AlCl₃ adsorbate on the Ti-terminated face of bare TiN(111), intact molecule, surface coverage 1.08 nm^-2 by r2SCAN+rVV10 (remark: the slab's magnetism is unchecked; the slab's magnetism is probably much exaggerated; at best metastable, as a reacted form is lower in r2SCAN+rVV10) → net Bader charge on the adsorbate -1.27 e, work function change on adsorption -0.24 eV, magnitude of the adsorbate's Hirshfeld spin moment 0.43 μB
reaction CoOCl₂(g) + e⁻ → CoCl₂⁻(g) + O(g) by ωB97M-V//ωB97X-D3(BJ) (remark: not checked against measurements; unsure, as CCSD(T) disagrees) → thermochemical threshold energy at 0 K -1.24 eV
P42/nmc tetragonal Hf₀.₅Zr₀.₅O₂, Al on 6.25% of cation sites, compensating O vacancies on 1.56% of O sites, on a (111) polar-phase template at -3% epitaxial strain, in its own energetically favored orientation, one Hf₁₅Zr₁₅Al₂O₆₃ quasirandom configuration by HSE06 on r2SCAN+rVV10 geometries (remark: the same calculation in r2SCAN+rVV10 missed its lab check; the tetragonal cell is distorted, and is tetragonal only on average) → energy relative to the antipolar Pbca film -63.4 meV per formula unit
reaction Co(EtCp)* → Co* + (EtCp)* on Si-terminated CoSi2(111) by optB88-vdW//rev-vdW-DF2 (remark: this method puts whole depositions too far uphill) → reaction energy (each species adsorbed separately) 1.07 eV
amorphous In-Ga-Zn oxide (In:Ga:Zn = 4:2:3), O atom (bonded to 4 In at 2.12 to 2.27 Å), defect-free, quenched sample 4 by r2SCAN with semicore states (remark: such values missed their lab check; a learned potential made the glass) → quadrupole coupling C_Q of ¹⁷O -3.38 MHz
*(CH₃)₃CN → *CH₃C(CH₂)(CH₃)N + *H on Mo₅Si₃(110) (Si-terminated) by optB88-vdW//rev-vdW-DF2 (remark: the same calculation in rev-vdW-DF2 missed its lab check; the barrier may be too low, as DFT didn't follow the whole path) → activation barrier from the adsorbed reactant 1.66 eV
CuAl₂ (copper dialuminide) [I4/mcm], P trapped at a vacancy of Al, P adjacent to 2 Cu and 4 Al by r²SCAN → Bader charge of P -1.70 e, Bader volume of P 23.1 Å³
*CHCHC → *CHCC + *H on Al₃Ti(110) (Al-terminated) by rev-vdW-DF2 (remark: not checked against measurements) → reaction energy (each species adsorbed separately) 0.25 eV